compound; space group; theory; result
Sr2HgNpO6; C2/m; r²SCAN; "EFG tensor eigenvalue Vzz for Sr -5.40 ×10²¹ V/m²; (Vxx − Vyy)/Vzz at the Sr site 0.49; magnitude of CQ(Sr) 39.8 MHz; highest-frequency Sr NQR line 6.50 MHz"
RbVSbI6; #149; r²SCAN+U+rVV10; "EFG tensor eigenvalue Vzz for Rb -1.66 ×10²¹ V/m²; (Vxx − Vyy)/Vzz at the Rb site 0.00; magnitude of CQ(Rb) 5.36 MHz; highest-frequency Rb NQR line 2.68 MHz; EFG tensor eigenvalue Vzz for V 0.121 ×10²¹ V/m²; (Vxx − Vyy)/Vzz at the V site 0.03"
Sr2Ru7B8; #84; r²SCAN; "EFG tensor eigenvalue Vzz for Sr 11.2 ×10²¹ V/m²; (Vxx − Vyy)/Vzz at the Sr site 0.29; magnitude of CQ(Sr) 82.4 MHz; highest-frequency Sr NQR line 13.6 MHz"
Sc5Ru3; #193; r²SCAN; "EFG tensor eigenvalue Vzz for Ru -11.0 ×10²¹ V/m²; (Vxx − Vyy)/Vzz at the Ru site 0.06; magnitude of CQ(Ru) 122 MHz; highest-frequency Ru NQR line 36.6 MHz"
Ti4InSiN2; #187; r²SCAN; EFG tensor eigenvalue Vzz for N 0.04 ×10²¹ V/m²
Mg3Ag4Ga; R-3m; r²SCAN; "EFG tensor eigenvalue Vzz for Ga 0.67 ×10²¹ V/m²; (Vxx − Vyy)/Vzz at the Ga site 0.00; magnitude of CQ(Ga) 2.78 MHz; highest-frequency Ga NQR line 1.39 MHz"
Ba3CaTiWO9; #186; r²SCAN; "EFG tensor eigenvalue Vzz for Ca -1.03 ×10²¹ V/m²; (Vxx − Vyy)/Vzz at the Ca site 0.00; magnitude of CQ(Ca) 1.01 MHz; highest-frequency Ca NQR line 0.217 MHz; EFG tensor eigenvalue Vzz for Ti 3.40 ×10²¹ V/m²; (Vxx − Vyy)/Vzz at the Ti site 0.00"
CaAuZn2Ga; #44; r²SCAN; "EFG tensor eigenvalue Vzz for Ca 1.90 ×10²¹ V/m²; (Vxx − Vyy)/Vzz at the Ca site 0.06; magnitude of CQ(Ca) 1.88 MHz; highest-frequency Ca NQR line 0.403 MHz; EFG tensor eigenvalue Vzz for Ga -2.37 ×10²¹ V/m²; (Vxx − Vyy)/Vzz at the Ga site 0.77"